{"formula": "gas-phase protolysis Pt(MeCp)(CH3)2(OH) + H2O → Pt(MeCp)(CH3)(OH)2 + CH4", "xc": "ωB97X-D3(BJ)", "activation entropy at 298 K and 1 bar (from separated reactants, singlet path) [J/(mol K)]": -157.6, "zero-point contribution to the activation enthalpy (from separated reactants, singlet path) [kJ/mol]": -3.7}